Task: estimate the HSE06 result for Cl interstitial defect in amorphous InGaZnO₄ (site-averaged, EF at the CBM, relative to ½Cl₂) (remark: a learned potential made the glass; not checked against measurements).
Answer: ΔEf (charge -1) -0.68 eV